Computed values

Within DFT-r2SCAN, Ba2RhCuGa6 (R-3m, no. 166) is found to have a Ba 5d projected DOS at the Fermi level (states/eV per Ba atom) of 0.36, a Rh 4d projected DOS at the Fermi level (states/eV per Rh atom) of 0.59, a Cu 3d projected DOS at the Fermi level (states/eV per Cu atom) of 0.13, a Ga 4s projected DOS at the Fermi level (states/eV per Ga atom) of 0.063 and a Ga 4p projected DOS at the Fermi level (states/eV per Ga atom) of 0.35.
MnTi3Se6 (R-3, no. 148) was studied in DFT-r2SCAN, where its Mn 3d projected DOS at the Fermi level (states/eV per Mn atom) equals 0.17, its Ti 3d projected DOS at the Fermi level (states/eV per Ti atom) equals 1.22 and its Se 4p projected DOS at the Fermi level (states/eV per Se atom) equals 0.074.
Within DFT-r2SCAN, Ca3MgPt8 (R3m, no. 160) is found to have a Ca 3d projected DOS at the Fermi level (states/eV per Ca atom) of 0.28 and a Pt 5d projected DOS at the Fermi level (states/eV per Pt atom) of 0.55.
Within DFT-r2SCAN, TiMo4Al (C2/m, no. 12) is found to have a Ti 3d projected DOS at the Fermi level (states/eV per Ti atom) of 0.66, a Mo 4d projected DOS at the Fermi level (states/eV per Mo atom) of 0.77 and an Al 3p projected DOS at the Fermi level (states/eV per Al atom) of 0.33.
Within DFT-r2SCAN, Mo8Mn (I4/mmm, no. 139) is found to have a Mo 4d projected DOS at the Fermi level (states/eV per Mo atom) of 0.54 and a Mn 3d projected DOS at the Fermi level (states/eV per Mn atom) of 0.63.
Within DFT-r2SCAN, YNi3Cu9 (C2/m, no. 12) is found to have an Y 4d projected DOS at the Fermi level (states/eV per Y atom) of 0.51, a Ni 3d projected DOS at the Fermi level (states/eV per Ni atom) of 0.71 and a Cu 3d projected DOS at the Fermi level (states/eV per Cu atom) of 0.12.
Pd6GeAs2 (P-62m, no. 189) was studied in DFT-r2SCAN, where its Pd 4d projected DOS at the Fermi level (states/eV per Pd atom) equals 0.34, its Ge 4s projected DOS at the Fermi level (states/eV per Ge atom) equals 0.046, its Ge 4p projected DOS at the Fermi level (states/eV per Ge atom) equals 0.23, its As 4s projected DOS at the Fermi level (states/eV per As atom) equals 0.14 and its As 4p projected DOS at the Fermi level (states/eV per As atom) equals 0.61.
K3Mn2S4 (C2/c, no. 15) was studied in r²SCAN+rVV10, where its Mn 3d projected DOS at the Fermi level (states/eV per Mn atom) equals 0.28 and its S 3p projected DOS at the Fermi level (states/eV per S atom) equals 0.24.